Simulation summary

Task: estimate the r2SCAN+rVV10//rev-vdW-DF2 result for adsorbed CH3NHCCH → adsorbed CH3NCCH + adsorbed H on θ-CuAl2(101) with Al/Cu termination (remark: not checked against measurements).
Answer: energy of reaction with all species adsorbed separately -0.04 eV

Task: estimate the binary-encounter-Bethe (BEB) theory on G0W0 levels//ωB97X-D3(BJ) result for gaseous TeMe (name: methyltellurium) (remark: this method missed its lab check).
Answer: maximum total ionisation cross section by electron impact 9.20 Å²

Q: What does LAK on r2SCAN geometries give for an O atom (bonded to 1 In, 1 Ga and 2 Zn; 2.64 Å from the defect) at an O vacancy holding one H (charge -1; as H on metal; the missing O was bonded to 2 In, 1 Ga and 1 Zn; nearest metals In at 1.7 Å, Ga at 2.0 Å, In at 2.4 Å, Zn at 2.7 Å and Zn at 3.4 Å) in low-density amorphous InGaZnO4 (4.75 g/cm³) (remark: such values missed their lab check; a learned potential made the glass; it may ionize in a larger cell; metals trap two of the electrons, and in HSE06 such forms are almost never as stable as charge +1)?
A: The ¹⁷O quadrupole coupling C_Q (eQV_zz/h) is -2.60 MHz.

Q: What does r2SCAN ΔSCF give for N on P's site next to a vacancy of Ga in zinc-blende GaP (F-43m) (charge -3, atom: N with 3 Ga at 1.91 Å, part of the defect) (remark: such values missed their lab check; one k-point can split like atoms by about 0.3 eV)?
A: The N 1s XPS chemical shift vs. N on the P site (q = 0) is -2.12 eV, the N 1s BE shift due to initial-state effects, relative to the N-on-P defect at q = 0 is -2.32 eV and the final-state component of the N 1s CLS (vs. N_P with q = 0) is 0.20 eV.

Task: estimate the r2SCAN+rVV10 on r2SCAN geometries result for an extra iron atom in fluorosilicate glass (SiOF) with F content of 7% (charge state +2, E_F at midgap, averaged over the lowest-energy site of each cell) (remark: not checked against measurements; the glass is a bond-switching model).
Answer: incorporation energy with respect to bulk Fe 3.64 eV and solution energy relative to an isolated Fe atom -1.24 eV

Q: What does r2SCAN give for interstitial H (charge -1) in indium zinc oxide (amorphous, 1 In per 3 Zn) (remark: not checked against measurements; a learned potential made the glass; without the cell's charged background, about 0.2 eV higher per unit of positive charge; with the core hole its sign may differ; some sites may ionize in a larger cell; some sites aren't minima in HSE06; some sites include a lasting rearrangement of the glass; most sites probably have a lower form)?
A: The mean of 28 per-site averages of the initial-state O 1s XPS binding energy shift for oxygen within 4 Å of the defect, with respect to the same atoms in its absence is -0.10 eV, the initial-state O 1s BE shift (avg. over O within 4 Å of the defect vs. same atoms without it, min. of 28 sites) is -0.20 eV and the initial-state chemical shift of the O 1s binding energy (average for neighbouring O atoms up to 4 Å from the defect, relative to their own defect-free values, upper end of the range over 28 sites) is 0.08 eV.

Q: What does LAK on r2SCAN geometries give for an In atom (bonded to 6 O; 3.46 Å from the defect) at interstitial H (charge -1; as H on metal; nearest metals Ga at 1.6 Å, Ga at 1.9 Å, Zn at 3.1 Å, In at 3.1 Å and Ga at 3.4 Å) in amorphous In-Ga-Zn oxide (In:Ga:Zn = 2:1:2) (remark: such values missed their lab check, which had only other elements; a learned potential made the glass; usually not the lowest form at this charge; includes a lasting rearrangement of the glass)?
A: The ¹¹⁵In nuclear quadrupole coupling constant (C_Q) is 80 MHz.

Task: estimate the r2SCAN on HSE06 geometries result for the complex formed by a Zn-on-Sn substitution and a Zn-on-Sn substitution (Zn(Sn)–Zn(Sn)) in rutile tin dioxide (P42/mnm) (charge -3, spin 1/2, about Cs symmetry, nucleus: Sn with 6 O at 2.00 to 2.10 Å, 2.1 Å from the atom with the most spin).
Answer: ∫(ρ↑ − ρ↓) dV over the atom's Voronoi cell -0.007 electrons